Computed values

| formula | symmetry | method | remark | ρ_calc [g/cc] |
|---|---|---|---|---|
| Sr3In4Ge4 | Immm | r²SCAN | elastically unstable | 5.69 |
| La2NiPt3Sn4 | P-4m2 | r²SCAN | - | 10.4 |
| triclinic ordered K0.5Na0.5O3 | P-1 | r²SCAN | - | 2.28 |
| tetragonal GaBiO3 | P4mm | r²SCAN | - | 8.46 |
| orthorhombic Ti4CrLaBa4O15 | Cmmm | r2SCAN+U | - | 6.20 |
| monoclinic CrAcO4Br | C2/m | r²SCAN | - | 5.03 |
| Sn3SeS2 | Immm | r2SCAN+rVV10 | - | 5.52 |
| Ca3AgAl8 | R3m | r²SCAN | - | 3.00 |